Calculated properties

Q: What does optB88-vdW//rev-vdW-DF2 give for CH3C(CH2)CH2* → TMM* + H* on the Ru(10-15) surface (tmm: trimethylenemethane) (remark: not checked against measurements)?
A: The surface reaction energy ΔE, each adsorbate in its own cell is -0.25 eV.